crystal; symmetry; case; theory; computed smallest direct gap [eV]
Si2CN4; Aea2, #41; (001) in-plane biaxial strain of -1%; DFT-PBEsol; 4.232